TaVO₄ (space group P2/c), neutral interstitial O (Oᵢ), 24-atom host supercell by HISS (remark: doubtful) => calculated max. energy gap near EF 2.638 eV
MgZrO3 (space group R-3) by DD-RSH-CAM => calculated max. energy gap near EF 7.852 eV, calculated HOMO-LUMO gap 7.852 eV
ilmenite-type lithium niobate, Ta dopant on a Nb site (Ta_Nb), 1 in every 8 substituted by HSEsol => calculated max. energy gap near EF 5.618 eV, calculated HOMO-LUMO gap 5.618 eV [experiment: undoped LiNbO3 (R3c): band gap 4.0 eV (approximate value)]
Li₂NaH₃N₂ (space group Pm) by HSE06 => calculated max. energy gap near EF 2.508 eV, calculated HOMO-LUMO gap 2.508 eV